Formula & Symmetry & Theory & Volumetric mass density [g/cm3] & Mean distance to the closest neighbouring atom [Å] & Unit-cell edge length a [Å] & Lattice parameter b [Å] & Cell length c [Å] & Cl-site bond distance averaged over the first neighbor shell [Å] \\
\hline
C$_{10}$H$_6$Cl$_6$N$_2$O$_2$ & P-1, triclinic & rVV10 & 1.909 & 1.325 & 5.574 & 5.605 & 11.24 & 1.796 \\